DD-r2SCANH with spin-orbit coupling predicts that YSc2Se3I3 (Pmmn, orthorhombic) has a computed band gap of 2.8 eV.

HSE06+D3 predicts that HgHCO3 (P2_1/c, monoclinic) has a computed band gap of 4.6 eV.

HSE06 gives Na3CdTcO6 (C2) a computed band gap of 2.2 eV.

HSE06 gives NaIrS2 (P6_3/mmc, hexagonal) a computed band gap of 2.0 eV.